ordered Ta₀.₅Nb₀.₅C in R3̄m (+3% (0001) biaxial strain) was studied in r2SCAN+D3(BJ), where its near-Fermi-level density of states (DOS, window half-width ≈ 0.2 eV) equals 0.341 states/eV per atom, its mean Fermi speed equals 7.510 10⁵ m/s, its E(ε) − E(0) equals 38.26 meV atom⁻¹ and its average in-plane stress (σxx + σyy)/2 (tensile > 0) equals 17.65 GPa.
La₂CdGeO₆ in P4/mmm was studied in PW91 (remark: doubtful), where its near-Fermi-level density of states (DOS, window half-width ≈ 0.2 eV) equals 0.074 states/eV per atom.
Within GGA-PBE, the Ru-Ir compound RuIr in Pm3̄m (in the unit cell of RuAl) is found to have a near-Fermi-level density of states (DOS, window half-width ≈ 0.2 eV) of 1.816 states/eV per atom, a mean Fermi speed of 3.331 10⁵ m/s, a spin polarization near the Fermi level of 10.00 %, a second-order elastic constant C11 of 15.55 GPa, a second-order elastic constant C12 of 622.5 GPa and a second-order elastic constant C44 of 241.5 GPa.
Within SCAN, AgIn in P3m1 (+0.8% uniaxial strain along [0001]) (remark: doubtful) is found to have a near-Fermi-level density of states (DOS, window half-width ≈ 0.2 eV) of 0.302 states/eV per atom.
Within GGA-PBEsol, TiMoN2 in P-3m1 (at 5 GPa) is found to have a near-Fermi-level density of states (DOS, window half-width ≈ 0.2 eV) of 0.258 states/eV per atom.
the W-Mo compound W₅Mo₂ in I4/mmm was studied in AM05, where its near-Fermi-level density of states (DOS, window half-width ≈ 0.2 eV) equals 0.509 states/eV per atom.
palladium nickel silicide (PdNiSi₂) in P2₁/m (biaxially strained by +1.5% in the (001) plane, cell otherwise fixed) was studied in GGA-PBE, where its near-Fermi-level density of states (DOS, window half-width ≈ 0.2 eV) equals 0.335 states/eV per atom, its E(ε) − E(0) equals 6.744 meV atom⁻¹ and its average in-plane stress (σxx + σyy)/2 (tensile > 0) equals 5.027 GPa.
Within GGA-PBEsol, ordered Hf₀.₄Zr₀.₆N in R3̄m is found to have a near-Fermi-level density of states (DOS, window half-width ≈ 0.2 eV) of 0.330 states/eV per atom.